With r2SCAN, we obtain for Ni2 Rh1 W1 (space group I4/mmm) (-0.5% biaxial strain in the (100) plane) (remark: doubtful: the average over energy may be far from the value at the Fermi level itself, and can even change the other way) a density of states within about 0.2 eV of the Fermi energy of 0.664 states/eV per atom.

Calculations on CrNbO3 (space group R-3c) with LDA+U yield a density of states within about 0.2 eV of the Fermi energy of 0.549 states/eV per atom, a spin polarisation near the Fermi level of 57.07 % and a largest single-site spin moment (m_max) of 3.986 Bohr magnetons.

With HISS+SOC, we obtain for PdPt3In4 (space group Im-3m) (+0.75% uniaxial strain along [110]) a density of states within about 0.2 eV of the Fermi energy of 0.279 states/eV per atom, an E_strained − E_unstrained of 0.214 meV atom⁻¹ and a uniaxial normal stress (compression negative) of 0.144 GPa.

Calculations on Co1 Mn4 Ta5 (space group P4/mmm) (at 16 GPa) with LDA yield a density of states within about 0.2 eV of the Fermi energy of 0.557 states/eV per atom, a spin polarisation near the Fermi level of 11.97 % and a largest single-site spin moment (m_max) of 0.692 Bohr magnetons.

Calculations on Mo2 S2 Se4 Ti1 (space group P3m1) (-3% uniaxial strain along [1-100]) with LDA yield a density of states within about 0.2 eV of the Fermi energy of 0.227 states/eV per atom.

With SCAN+rVV10, we obtain for Mo1 Ta4 Zr1 (space group Amm2) (+3% biaxial strain in the (010) plane) a density of states within about 0.2 eV of the Fermi energy of 1.171 states/eV per atom.

With r2SCAN, we obtain for Ni2 Pd2 Pt4 Zn1 (space group Imm2) (on the lattice of MgPt4Ni2Pd2) a density of states within about 0.2 eV of the Fermi energy of 0.685 states/eV per atom, a spin polarisation near the Fermi level of -29.25 % and a largest single-site spin moment (m_max) of 1.054 Bohr magnetons.

Calculations on Li4 Zn3 (space group I4/mmm) with PBEsol yield a density of states within about 0.2 eV of the Fermi energy of 0.335 states/eV per atom.